Calculations on thermal (plasma-free) ALD of Rh on Rh(111), Rh(CH$_{2}$CHCH$_{2}$)(CO)$_{2}$ + H$_{2}$O chemistry (doses: 10 Pa for 2 s then 100 Pa for 10 s, with 5 s purges) with a mean-field microkinetic model on optB88-vdW//rev-vdW-DF2 (worse than guessing on published processes) (remark: this model missed its lab check; the model has no sink for the precursor's carbon, so any that stays limits growth; unlimited, CVD-like growth from an endless supply of gas, with solid C favoured) yield a net Rh deposition per ALD cycle at 200 °C of 0.18 atoms/nm², a net Rh deposition per ALD cycle at 300 °C of 73 atoms/nm² and a net Rh deposition per ALD cycle at 400 °C of 3100 atoms/nm².